Ca2ZrO4 in Pbca by HSE06 on r2SCAN+rVV10 geometries → calculated bandgap energy 5.60 eV
polar Pca2₁ Hf<sub>0.5</sub>Zr<sub>0.5</sub>O<sub>2</sub> containing Er on 12.5% of cation sites together with compensating O-site vacancies on 3.12% of O sites, unstressed, a single quasi-random Hf<sub>14</sub>Zr<sub>14</sub>Er<sub>4</sub>O<sub>62</sub> supercell, uniform P reversal in which polar and spacer layers trade places by HSE06 on r2SCAN+rVV10 geometries (remark: 4f levels left out) → calculated bandgap energy (at the transition state) 5.25 eV
polar orthorhombic (Pca21) Hf0.5Zr0.5O2 with La on 6.25% of the cation sites, Sc on 6.25% of the cation sites and compensating vacancies on 3.12% of the O sites, stress-free, one quasi-random Hf14Zr14La2Sc2O62 cell, lowest unconstrained path found for polarization reversal in 32 formula units by HSE06 on r2SCAN+rVV10 geometries (remark: the polar phase is strongly distorted) → calculated bandgap energy (at the transition state) 4.79 eV
P42/nmc tetragonal HfO<sub>2</sub>, Mg on 3.12% of cation sites, compensating O vacancies on 1.56% of O sites, film constrained in plane to the (001) net of the polar phase, biaxially strained by -3%, own lowest-energy orientation, alloy modeled by one Hf<sub>31</sub>MgO<sub>63</sub> SQS by HSE06 on r2SCAN+rVV10 geometries (remark: not checked against measurements; the tetragonal cell is distorted, and is tetragonal only on average) → calculated bandgap energy (counting any defect levels) 5.94 eV
polar orthorhombic (Pca21) HfO2 with Te on 6.25% of the cation sites, stress-free, one quasi-random Hf30Te2O64 cell by LDA (remark: not checked against measurements) → calculated bandgap energy (counting any defect levels) 3.45 eV
layered hexagonal Al<sub>0.83</sub>Sc<sub>0.17</sub>N doped with 4.17 cat% Y, held flat, zero pressure, one Al<sub>38</sub>Sc<sub>8</sub>Y<sub>2</sub>N<sub>48</sub> SQS by r2SCAN (remark: the same calculation in HSE06 missed its lab check) → calculated bandgap energy (counting any defect levels) 2.50 eV
antipolar Pbca Hf<sub>0.5</sub>Zr<sub>0.5</sub>O<sub>2</sub> co-doped with 12.5% Gd and 6.25% Ge on the cation sublattice and charge-compensated by 3.12% vacancies on the O sublattice, zero pressure, one Hf<sub>13</sub>Zr<sub>13</sub>Gd<sub>4</sub>Ge<sub>2</sub>O<sub>62</sub> SQS by HSE06 on r2SCAN+rVV10 geometries (remark: not checked against measurements; 4f levels left out) → calculated bandgap energy (counting any defect levels) 5.26 eV
monoclinic P21/c HfO<sub>2</sub> co-doped with Lu (6.25%) and Ta (6.25%) on the cation sublattice, zero pressure, one Hf<sub>28</sub>Lu<sub>2</sub>Ta<sub>2</sub>O<sub>64</sub> SQS by r2SCAN (remark: not checked against measurements) → calculated bandgap energy (counting any defect levels) 4.09 eV